InAlP2 (P-4m2), Ni_Al by DFT-r2SCAN => Bader charge of the Ni atom (defect charge 0) 0.47 e, Bader charge of the Ni atom (defect charge -1) 0.50 e, Bader charge of the Ni atom (defect charge -2) 0.29 e
NiO (100) surface, no adsorbates, top Ni atom (originally bonded to 5 O) carrying 2 Cl and 1 PMe3 (the surface has 2 H on its O atoms), lateral cell area of 1.38 nm² by r²SCAN+rVV10 => Bader charge of the Ni atom 0.99 e, total Bader charge of the ligands -1.06 e, outward displacement of the Ni atom 1.35 Å, length of the Ni atom's shortest bond to the surface 2.04 Å, number of the Ni atom's remaining bonds to the surface 2
S-site Ni in free-standing 1T-HfS2 single layer by DFT-HSE06 (remark: such sites, shapes and spins missed their lab check) => Bader charge of the Ni atom (charge +1) -0.17 e, net spin moment (charge 0) 0.0 μB, distance from the Ni atom to its nearest neighbour, Hf (charge 0) 2.58 Å, Bader charge of the Ni atom (charge 0) -0.71 e
NiCl2(10-14) with one added NiCl2 unit, added Ni atom (originally bonded to 4 Cl) carrying 2 H (the surface has 2 Cl fewer), lateral cell area of 1.44 nm² by r²SCAN+rVV10 (remark: a state may be metastable) => Bader charge of the Ni atom 0.84 e, total Bader charge of the ligands -0.73 e, outward displacement of the Ni atom -0.08 Å, length of the Ni atom's shortest bond to the surface 2.31 Å, number of the Ni atom's remaining bonds to the surface 2